First-principles data

According to PET-MAD-S 1.6 (machine-learned potential), Ti3InN4 (Pm-3m) has a mean atomic volume of 10.4 Å^3/atom.